Computed values

r2SCAN+rVV10 predicts that a top Ag atom (originally bonded to 4 Cl) carrying 2 CO on AgCl (100) (1.81 nm² surface cell) (remark: a state may be metastable; the whole slab distorted, so it may not be the real surface) has a Bader charge of the Ag atom of 0.64 e, a total ligand charge by Bader partitioning of 0.06 e, an outward movement of the Ag atom of 1.83 Å, a shortest Ag–surface bond length of 2.60 Å and a number of bonds still linking the Ag atom to the surface of 2.
r²SCAN gives an interstitial Ag atom (Ag_i) in polar orthorhombic hafnia (Pca21) (remark: this charge state isn't settled) a Bader charge of the Ag atom in charge state -5 of -0.83 e.